First-principles data

crystal  symmetry  system  theory  result
Pt5PdSe12  C2/m, #12  -  r²SCAN+D3(BJ)  lattice parameter along the a axis 6.415 angstrom; lattice parameter b 11.11 angstrom; c-axis lattice parameter 11.17 angstrom
GaAl2P3  P31m, #157  Sn incorporated on the Ga sublattice, site fraction 1/6  r2SCAN  lattice parameter along the a axis 6.728 angstrom; c-axis lattice parameter 6.361 angstrom; ⟨d_NN⟩ (dopant site, 4-fold coordination) 2.545 angstrom; change in average atomic volume 1.493 %
Hf2Zn3Ga  Pmm2, #25  -  r2SCAN  lattice parameter along the a axis 3.152 angstrom; lattice parameter b 4.264 angstrom; c-axis lattice parameter 7.375 angstrom
SrTiNiAs2  I-4m2, #119  -  r2SCAN  lattice parameter along the a axis 3.966 angstrom; c-axis lattice parameter 12.91 angstrom; theoretical density 5.626 g/cm³; mean distance to the closest neighbouring atom 2.632 angstrom; separation of the closest pair of atoms 2.462 angstrom